Task: estimate the SevenNet-0 (machine-learned potential) result for Ta2Ru4CuNi (P4/mmm).
Answer: compression modulus 245 GPa

Task: estimate the r2SCAN result for Zn3CuSe4 (P-43m, #215).
Answer: compression modulus 67 GPa

Task: estimate the r2SCAN result for HfTiAsSb (P63mc).
Answer: compression modulus 103 GPa

Q: What does MACE-MPA-0 (machine-learned potential) give for Fe11Si5 (Pm-3m, #221)?
A: The compression modulus is 210 GPa.

Task: estimate the AM05 result for LiBa2AgP2 (P-6m2, #187).
Answer: compression modulus 49 GPa

Task: estimate the PBEsol result for Hf4Ru5Li (P4/mmm, #123).
Answer: compression modulus 187 GPa

Q: What does HSE06 give for SrAg6Si2 (P4/mmm, #123) (lattice fixed to that of CaAg6Si2)?
A: The compression modulus is 92 GPa.

Task: estimate the PBEsol result for KGaSnS4 (I-4, #82).
Answer: compression modulus 19 GPa

Q: What does MACE-MPA-0 (machine-learned potential) give for Sn2Si4C3Ge3 (Pmm2, #25)?
A: The compression modulus is 98 GPa.

Q: What does HSE06 give for Cu2Au3Ge (Cmmm) (on the lattice of Cu2Au3Sn)?
A: The compression modulus is 86 GPa.

Q: What does PBEsol give for ScPtCuAl (F-43m, #216)?
A: The compression modulus is 146 GPa.

Task: estimate the PBEsol result for BaPdMnGa (R3m).
Answer: compression modulus 51 GPa